| crystal | system | method | remark | result |
|---|---|---|---|---|
| AlN (aluminum nitride) | Be_Al-Si_Al complex, charge 0, atom: Si with 4 N at 1.74 to 1.80 Å, part of the defect | DFT-r2SCAN | - | ground-state q_Bader(Si) 3.01 e |
| amorphous In-Ga-Zn oxide (In:Ga:Zn = 3:2:1) | O atom (bonded to 1 In and 2 Ga; 2.92 Å from the defect) at an O vacancy holding two H (charge 0; as two H on metals; the missing O was bonded to 1 In and 2 Ga; nearest metals Ga at 2.1 Å, In at 2.1 Å, Ga at 2.4 Å, Ga at 3.2 Å and In at 3.7 Å) | HSE06 on r2SCAN geometries | such values missed their lab check; a learned potential made the glass | ¹⁷O quadrupole coupling C_Q (eQV_zz/h) 5.49 MHz |